According to PBEsol, Ca6HfSe6S2 (I4/mmm) has a computed electronic band gap of 1.75 eV. According to HSE06, CsUTiTe$_{5}$ (Pmma, no. 51) has a computed electronic band gap of 0.00 eV. According to HSE12s, LaNiCu$_{2}$ (P-1, no. 2) has a computed electronic band gap of 0.00 eV. According to r2SCAN, Hf$_{4}$C$_{2}$AsS (P-6m2, no. 187) has a computed electronic band gap of 0.00 eV. At the r²SCAN+rVV10 level, the (1 0 0) facet of InAu$_{2}$Sb (Pmmn, no. 59) (slab thickness = 6.6 Å) shows a computed electronic band gap of 0.00 eV. At the PBEsol level, Ti$_{2}$Mo$_{2}$C$_{3}$ (P-1, no. 2) shows a computed electronic band gap of 0.00 eV. At the HSE06 level, the (1 1 0) facet of ZrV$_{4}$Ru$_{5}$ (P4/mmm, no. 123) (slab thickness = 4.2 Å) shows a computed electronic band gap of 0.00 eV. According to LDA (VWN), a (001) thin film of Pt$_{4}$NiCu$_{4}$ (roughly 7 angstroms thick, using the ordered phase's crystallographic axes) has a computed electronic band gap of 0.00 eV. At the HSE06 level, the (0001) facet of TaCo$_{3}$ (P6$_{3}$/mmc, no. 194) (slab thickness = 4.1 Å) shows a computed electronic band gap of 0.00 eV. At the r2SCAN level, Mg$_{4}$Ag$_{3}$Ga (P4/mmm, no. 123) shows a computed electronic band gap of 0.00 eV. At the HSE06 level, MgZrNi$_{2}$Bi$_{2}$ (I-42d, no. 122) shows a computed electronic band gap of 0.32 eV. According to HSE06, the (1 0 0) facet of V$_{2}$Co$_{2}$Au (P4/mbm, no. 127) (slab thickness = 13.6 Å) has a computed electronic band gap of 0.00 eV. According to HSE06, MgPd2Ga (Fm-3m) has a computed electronic band gap of 0.00 eV. According to rVV10, SiSSe (P21/c) has a computed electronic band gap of 2.44 eV. At the HISS level, the (0 0 1) facet of Pd$_{4}$Al (P2$_{1}$3, no. 198) (slab thickness = 13.2 Å) shows a computed electronic band gap of 0.00 eV. According to HISS, ordered Sn$_{2}$CdTe$_{2.5}$S$_{0.5}$ (Cmmm, no. 65) has a computed electronic band gap of 0.00 eV. According to HSE06, BaRh2B2 (I4/mmm) has a computed electronic band gap of 0.00 eV. According to HSE06, FePtCu$_{2}$ (P4mm, no. 99) has a computed electronic band gap of 0.00 eV. According to HSE06, the (100) surface of NiIn3 (P42/mnm) (13.5 Å film) has a computed electronic band gap of 0.00 eV. At the r²SCAN+SOC level, Sc$_{5}$GeSe$_{2}$S$_{3}$ (C2/m, no. 12) shows a computed electronic band gap of 0.00 eV. At the HISS level, the (0 0 1) facet of aragonite (CaCO$_{3}$) (slab thickness = 11.9 Å) shows a computed electronic band gap of 6.36 eV. At the HSE06 level, the (1 0 0) facet of CdHg$_{2}$Te$_{3}$ (I-4m2, no. 119) (slab thickness = 6.9 Å) shows a computed electronic band gap of 1.59 eV. According to r2SCAN, Mg$_{2}$Rh (C2/m, no. 12) has a computed electronic band gap of 0.00 eV. At the HSE06 level, a (100) film of PdNiP (about 14 Å thick (on the ordered crystal's own axes), with Co for the outermost Ni) shows a computed electronic band gap of 0.00 eV.